Relaxed structures from a DFT study of Al(N(CH3)2) adsorbed on Al-terminated Ni2Al3(10-11)

They can include metastable forms and reference structures, such as a clean host or a free molecule. Learned potentials proposed many of the starting structures, and made any amorphous part.

A slab (Al61C2H6NNi30), relaxed in rev-vdW-DF2 with the first 50 atoms held:
100
Lattice="11.7163 0 0 -5.5533 10.3166 0 0 0 27.5" pbc="T T F"
Al 5.361 1.13 6
Al 1.908 3.193 6
Al -1.546 5.256 6
Al 6.716 7.32 6
Al 3.262 9.383 6
Al 2.685 0.572 6.108
Al 8.154 1.882 6.054
Al -0.769 2.635 6.108
Al 4.7 3.946 6.054
Al 7.493 4.698 6.108
Al 1.246 6.009 6.054
Al 4.039 6.762 6.108
Al -2.208 8.072 6.054
Al 0.585 8.825 6.108
Al 6.055 10.136 6.054
Ni 9.837 0.777 7.418
Ni 6.383 2.841 7.418
Ni 2.929 4.904 7.418
Ni -0.524 6.967 7.418
Ni -3.978 9.031 7.418
Ni 7.162 0.221 7.528
Ni 3.708 2.284 7.528
Ni 0.254 4.348 7.528
Ni -3.2 6.411 7.528
Ni 5.063 8.474 7.528
Al 2.598 0.427 8.839
Al -0.856 2.49 8.839
Al 7.407 4.553 8.839
Al 3.953 6.617 8.839
Al 0.499 8.68 8.839
Al 5.391 1.179 8.892
Al 8.184 1.932 8.946
Al 1.937 3.243 8.892
Al 4.73 3.995 8.946
Al -1.517 5.306 8.892
Al 1.276 6.059 8.946
Al 6.746 7.369 8.892
Al -2.178 8.122 8.946
Al 3.292 9.433 8.892
Al 6.085 10.185 8.946
Ni 7.074 0.074 10.257
Ni 3.62 2.138 10.257
Ni 0.166 4.201 10.257
Ni -3.287 6.264 10.257
Ni 4.975 8.328 10.257
Ni 0.945 1.582 10.366
Ni 9.207 3.645 10.366
Ni 5.753 5.708 10.366
Ni 2.299 7.771 10.366
Ni -1.155 9.835 10.366
Al 8.099 1.807 11.634
Al 1.207 5.924 11.634
Al -2.262 7.982 11.637
Al 6.002 10.045 11.637
Al 2.621 0.465 11.728
Al -0.846 2.505 11.7
Al 4.639 3.842 11.694
Al 7.414 4.564 11.701
Al 3.959 6.628 11.701
Al 0.508 8.695 11.7
Al 5.431 1.214 11.783
Al 1.949 3.294 11.783
Al -1.49 5.342 11.773
Al 6.762 7.397 11.769
Al 3.311 9.473 11.773
Ni 0.837 1.383 13.166
Ni 9.122 3.458 13.184
Ni 5.647 5.529 13.206
Ni 2.175 7.608 13.184
Ni -1.278 9.646 13.165
Ni 9.873 0.869 13.261
Ni 6.421 2.955 13.265
Ni 3.013 4.991 13.265
Ni -0.461 7.042 13.261
Ni -3.947 9.084 13.252
Al 7.948 1.608 14.382
Al -0.684 2.702 14.446
Al 7.565 4.766 14.438
Al 1.102 5.697 14.381
Al 4.065 6.856 14.438
Al -2.359 7.784 14.411
Al 0.604 8.933 14.445
Al 5.873 9.865 14.411
Al 2.634 0.486 14.545
Al 5.258 1.161 14.487
Al 1.984 3.118 14.489
Al -1.53 5.224 14.477
Al 6.702 7.296 14.481
Al 3.226 9.382 14.477
Al 4.647 3.856 14.681
Al 3.556 2.035 16.383
N 4.577 3.736 16.695
H 6.456 2.767 16.909
H 2.832 4.927 16.91
C 5.865 3.554 17.397
H 6.446 4.495 17.389
C 3.808 4.784 17.396
H 4.359 5.743 17.382
H 5.696 3.262 18.449
H 3.635 4.501 18.45

A slab (Al61C2H6NNi30), relaxed in rev-vdW-DF2 with the first 50 atoms held:
100
Lattice="11.7163 0 0 -5.5533 10.3166 0 0 0 27.5" pbc="T T F"
Al 5.361 1.13 6
Al 1.908 3.193 6
Al -1.546 5.256 6
Al 6.716 7.32 6
Al 3.262 9.383 6
Al 2.685 0.572 6.108
Al 8.154 1.882 6.054
Al -0.769 2.635 6.108
Al 4.7 3.946 6.054
Al 7.493 4.698 6.108
Al 1.246 6.009 6.054
Al 4.039 6.762 6.108
Al -2.208 8.072 6.054
Al 0.585 8.825 6.108
Al 6.055 10.136 6.054
Ni 9.837 0.777 7.418
Ni 6.383 2.841 7.418
Ni 2.929 4.904 7.418
Ni -0.524 6.967 7.418
Ni -3.978 9.031 7.418
Ni 7.162 0.221 7.528
Ni 3.708 2.284 7.528
Ni 0.254 4.348 7.528
Ni -3.2 6.411 7.528
Ni 5.063 8.474 7.528
Al 2.598 0.427 8.839
Al -0.856 2.49 8.839
Al 7.407 4.553 8.839
Al 3.953 6.617 8.839
Al 0.499 8.68 8.839
Al 5.391 1.179 8.892
Al 8.184 1.932 8.946
Al 1.937 3.243 8.892
Al 4.73 3.995 8.946
Al -1.517 5.306 8.892
Al 1.276 6.059 8.946
Al 6.746 7.369 8.892
Al -2.178 8.122 8.946
Al 3.292 9.433 8.892
Al 6.085 10.185 8.946
Ni 7.074 0.074 10.257
Ni 3.62 2.138 10.257
Ni 0.166 4.201 10.257
Ni -3.287 6.264 10.257
Ni 4.975 8.328 10.257
Ni 0.945 1.582 10.366
Ni 9.207 3.645 10.366
Ni 5.753 5.708 10.366
Ni 2.299 7.771 10.366
Ni -1.155 9.835 10.366
Al 4.664 3.86 11.639
Al 1.198 5.926 11.64
Al -2.272 7.994 11.64
Al 2.597 0.441 11.701
Al 8.114 1.774 11.692
Al 7.426 4.583 11.725
Al 3.967 6.639 11.705
Al 0.514 8.708 11.709
Al 5.983 10.049 11.699
Al 5.408 1.22 11.766
Al -0.826 2.525 11.752
Al 1.977 3.285 11.751
Al -1.495 5.358 11.75
Al 6.77 7.414 11.766
Al 3.323 9.48 11.76
Ni 0.849 1.399 13.204
Ni 9.103 3.477 13.163
Ni 5.642 5.518 13.195
Ni 2.177 7.586 13.196
Ni -1.269 9.648 13.157
Ni 9.911 0.867 13.28
Ni 6.446 2.905 13.273
Ni 2.999 5.003 13.258
Ni -0.482 7.065 13.252
Ni -3.966 9.136 13.306
Al 2.762 0.657 14.427
Al 1.92 3.189 14.428
Al 4.545 3.651 14.411
Al -1.587 5.266 14.438
Al 1.061 5.713 14.402
Al 4.09 6.881 14.441
Al 6.697 7.301 14.448
Al -2.373 7.833 14.415
Al 3.215 9.423 14.43
Al 5.398 1.075 14.459
Al 7.52 4.735 14.496
Al 0.605 8.88 14.475
Al 8.029 1.738 14.619
Al -0.714 2.741 14.562
Al 5.952 9.949 14.69
Al 9.885 1.286 16.364
N 5.748 10.223 16.692
H 1.086 1.413 16.826
H 4.427 8.596 17.069
C 0.772 0.499 17.35
H -3.943 10.095 17.351
H 6.121 8.293 17.535
C 5.324 9.058 17.501
H 0.547 0.763 18.4
H 5.101 9.375 18.535

A slab (Al61C2H6NNi30), relaxed in rev-vdW-DF2 with the first 50 atoms held:
100
Lattice="11.7163 0 0 -5.5533 10.3166 0 0 0 27.5" pbc="T T F"
Al 5.361 1.13 6
Al 1.908 3.193 6
Al -1.546 5.256 6
Al 6.716 7.32 6
Al 3.262 9.383 6
Al 2.685 0.572 6.108
Al 8.154 1.882 6.054
Al -0.769 2.635 6.108
Al 4.7 3.946 6.054
Al 7.493 4.698 6.108
Al 1.246 6.009 6.054
Al 4.039 6.762 6.108
Al -2.208 8.072 6.054
Al 0.585 8.825 6.108
Al 6.055 10.136 6.054
Ni 9.837 0.777 7.418
Ni 6.383 2.841 7.418
Ni 2.929 4.904 7.418
Ni -0.524 6.967 7.418
Ni -3.978 9.031 7.418
Ni 7.162 0.221 7.528
Ni 3.708 2.284 7.528
Ni 0.254 4.348 7.528
Ni -3.2 6.411 7.528
Ni 5.063 8.474 7.528
Al 2.598 0.427 8.839
Al -0.856 2.49 8.839
Al 7.407 4.553 8.839
Al 3.953 6.617 8.839
Al 0.499 8.68 8.839
Al 5.391 1.179 8.892
Al 8.184 1.932 8.946
Al 1.937 3.243 8.892
Al 4.73 3.995 8.946
Al -1.517 5.306 8.892
Al 1.276 6.059 8.946
Al 6.746 7.369 8.892
Al -2.178 8.122 8.946
Al 3.292 9.433 8.892
Al 6.085 10.185 8.946
Ni 7.074 0.074 10.257
Ni 3.62 2.138 10.257
Ni 0.166 4.201 10.257
Ni -3.287 6.264 10.257
Ni 4.975 8.328 10.257
Ni 0.945 1.582 10.366
Ni 9.207 3.645 10.366
Ni 5.753 5.708 10.366
Ni 2.299 7.771 10.366
Ni -1.155 9.835 10.366
Al 4.678 3.861 11.637
Al 1.206 5.921 11.641
Al -2.266 7.995 11.641
Al 5.99 10.076 11.637
Al 2.609 0.459 11.709
Al 5.412 1.227 11.746
Al 8.096 1.785 11.685
Al -1.486 5.357 11.732
Al 3.976 6.642 11.709
Al 0.52 8.715 11.714
Al 3.323 9.474 11.747
Al -0.832 2.541 11.767
Al 1.983 3.281 11.76
Al 7.44 4.599 11.767
Al 6.757 7.428 11.76
Ni 0.831 1.405 13.212
Ni 9.083 3.438 13.207
Ni 3.004 4.991 13.238
Ni 5.652 5.524 13.212
Ni -0.465 7.067 13.247
Ni 2.188 7.574 13.19
Ni -3.937 9.137 13.239
Ni -1.276 9.643 13.191
Ni 9.847 0.863 13.276
Ni 6.454 2.891 13.275
Al 5.356 1.091 14.414
Al 4.536 3.651 14.393
Al -1.542 5.263 14.408
Al 1.093 5.724 14.408
Al -2.386 7.802 14.408
Al 3.23 9.361 14.414
Al 5.873 9.852 14.393
Al 2.724 0.652 14.462
Al 1.878 3.2 14.455
Al 4.092 6.835 14.462
Al 6.736 7.298 14.455
Al 0.62 8.883 14.476
Al -0.744 2.639 14.6
Al 7.484 4.723 14.6
Al 8 1.628 14.67
Al 9.203 3.636 16.326
N 8.19 1.949 16.651
H 9.94 0.761 16.892
H 6.322 2.942 16.893
C 8.975 0.934 17.388
H 6.338 1.234 17.432
C 6.926 2.168 17.388
H 2.87 10.295 17.435
H 9.171 1.273 18.421
H 7.135 2.496 18.422

A slab (Al61C2H6NNi30), relaxed in rev-vdW-DF2 with the first 50 atoms held:
100
Lattice="11.7163 0 0 -5.5533 10.3166 0 0 0 27.5" pbc="T T F"
Al 5.361 1.13 6
Al 1.908 3.193 6
Al -1.546 5.256 6
Al 6.716 7.32 6
Al 3.262 9.383 6
Al 2.685 0.572 6.108
Al 8.154 1.882 6.054
Al -0.769 2.635 6.108
Al 4.7 3.946 6.054
Al 7.493 4.698 6.108
Al 1.246 6.009 6.054
Al 4.039 6.762 6.108
Al -2.208 8.072 6.054
Al 0.585 8.825 6.108
Al 6.055 10.136 6.054
Ni 9.837 0.777 7.418
Ni 6.383 2.841 7.418
Ni 2.929 4.904 7.418
Ni -0.524 6.967 7.418
Ni -3.978 9.031 7.418
Ni 7.162 0.221 7.528
Ni 3.708 2.284 7.528
Ni 0.254 4.348 7.528
Ni -3.2 6.411 7.528
Ni 5.063 8.474 7.528
Al 2.598 0.427 8.839
Al -0.856 2.49 8.839
Al 7.407 4.553 8.839
Al 3.953 6.617 8.839
Al 0.499 8.68 8.839
Al 5.391 1.179 8.892
Al 8.184 1.932 8.946
Al 1.937 3.243 8.892
Al 4.73 3.995 8.946
Al -1.517 5.306 8.892
Al 1.276 6.059 8.946
Al 6.746 7.369 8.892
Al -2.178 8.122 8.946
Al 3.292 9.433 8.892
Al 6.085 10.185 8.946
Ni 7.074 0.074 10.257
Ni 3.62 2.138 10.257
Ni 0.166 4.201 10.257
Ni -3.287 6.264 10.257
Ni 4.975 8.328 10.257
Ni 0.945 1.582 10.366
Ni 9.207 3.645 10.366
Ni 5.753 5.708 10.366
Ni 2.299 7.771 10.366
Ni -1.155 9.835 10.366
Al 8.101 1.798 11.636
Al 4.651 3.859 11.636
Al 1.187 5.93 11.638
Al 6.013 10.046 11.638
Al 2.61 0.447 11.706
Al -0.846 2.505 11.702
Al 3.962 6.633 11.702
Al -2.27 7.968 11.694
Al 0.511 8.7 11.707
Al 5.412 1.215 11.766
Al 1.96 3.287 11.761
Al 7.441 4.611 11.763
Al -1.49 5.338 11.791
Al 6.761 7.408 11.792
Al 3.319 9.474 11.761
Ni 0.831 1.411 13.184
Ni 9.091 3.455 13.16
Ni 5.642 5.516 13.161
Ni -0.479 7.066 13.227
Ni 2.203 7.59 13.185
Ni -3.913 9.117 13.227
Ni -1.259 9.659 13.197
Ni 9.898 0.846 13.258
Ni 6.422 2.905 13.26
Ni 2.962 4.99 13.259
Al 8.007 1.61 14.416
Al 4.53 3.687 14.416
Al 1.061 5.763 14.415
Al 5.927 9.857 14.415
Al 2.704 0.629 14.473
Al 5.347 1.106 14.47
Al -0.755 2.708 14.453
Al 1.879 3.186 14.457
Al -1.577 5.25 14.523
Al 4.097 6.808 14.453
Al 6.724 7.291 14.526
Al 0.627 8.869 14.473
Al 3.27 9.354 14.456
Al 7.447 4.62 14.607
Al -2.278 7.955 14.614
Al -3.278 6.281 16.352
N -3.261 6.281 18.156
H 7.407 4.461 18.326
H -2.208 8.101 18.308
C 7.863 5.234 18.963
C -2.646 7.324 18.953
H 8.618 4.739 19.608
H 7.073 5.631 19.632
H -1.838 6.923 19.598
H -3.383 7.815 19.622

A slab (Al61C2H6NNi30), relaxed in rev-vdW-DF2 with the first 50 atoms held:
100
Lattice="11.7163 0 0 -5.5533 10.3166 0 0 0 27.5" pbc="T T F"
Al 5.361 1.13 6
Al 1.908 3.193 6
Al -1.546 5.256 6
Al 6.716 7.32 6
Al 3.262 9.383 6
Al 2.685 0.572 6.108
Al 8.154 1.882 6.054
Al -0.769 2.635 6.108
Al 4.7 3.946 6.054
Al 7.493 4.698 6.108
Al 1.246 6.009 6.054
Al 4.039 6.762 6.108
Al -2.208 8.072 6.054
Al 0.585 8.825 6.108
Al 6.055 10.136 6.054
Ni 9.837 0.777 7.418
Ni 6.383 2.841 7.418
Ni 2.929 4.904 7.418
Ni -0.524 6.967 7.418
Ni -3.978 9.031 7.418
Ni 7.162 0.221 7.528
Ni 3.708 2.284 7.528
Ni 0.254 4.348 7.528
Ni -3.2 6.411 7.528
Ni 5.063 8.474 7.528
Al 2.598 0.427 8.839
Al -0.856 2.49 8.839
Al 7.407 4.553 8.839
Al 3.953 6.617 8.839
Al 0.499 8.68 8.839
Al 5.391 1.179 8.892
Al 8.184 1.932 8.946
Al 1.937 3.243 8.892
Al 4.73 3.995 8.946
Al -1.517 5.306 8.892
Al 1.276 6.059 8.946
Al 6.746 7.369 8.892
Al -2.178 8.122 8.946
Al 3.292 9.433 8.892
Al 6.085 10.185 8.946
Ni 7.074 0.074 10.257
Ni 3.62 2.138 10.257
Ni 0.166 4.201 10.257
Ni -3.287 6.264 10.257
Ni 4.975 8.328 10.257
Ni 0.945 1.582 10.366
Ni 9.207 3.645 10.366
Ni 5.753 5.708 10.366
Ni 2.299 7.771 10.366
Ni -1.155 9.835 10.366
Al 8.114 1.794 11.641
Al 4.642 3.869 11.64
Al 1.182 5.949 11.637
Al 6.032 10.051 11.637
Al 5.421 1.23 11.732
Al -0.832 2.515 11.709
Al 7.428 4.589 11.714
Al -1.485 5.347 11.747
Al 3.964 6.649 11.709
Al 6.767 7.417 11.747
Al -2.266 7.974 11.685
Al 2.631 0.472 11.767
Al 1.948 3.302 11.76
Al 0.523 8.73 11.767
Al 3.338 9.47 11.76
Ni 9.912 0.865 13.238
Ni 0.843 1.397 13.212
Ni 6.443 2.94 13.247
Ni 9.096 3.447 13.191
Ni 2.971 5.011 13.238
Ni 5.632 5.516 13.191
Ni 2.185 7.595 13.212
Ni -1.278 9.628 13.206
Ni -0.514 7.053 13.276
Ni -3.907 9.08 13.276
Al 5.365 1.136 14.408
Al 8.001 1.597 14.408
Al 4.521 3.675 14.407
Al -1.577 5.233 14.413
Al 1.064 5.725 14.393
Al 6.71 7.281 14.413
Al 5.891 9.841 14.393
Al -0.717 2.707 14.463
Al 1.927 3.171 14.455
Al 7.528 4.757 14.477
Al 4.078 6.841 14.463
Al 3.233 9.39 14.455
Al 2.678 0.597 14.599
Al 0.611 8.83 14.599
Al -2.361 7.816 14.671
Al -1.159 9.826 16.327
N -2.17 8.137 16.65
H -0.422 6.946 16.89
H -4.043 9.121 16.891
H -1.938 6.171 17.445
C -1.384 7.125 17.39
H 7.699 7.416 17.44
C -3.434 8.353 17.389
H -1.183 7.471 18.42
H -3.225 8.689 18.421
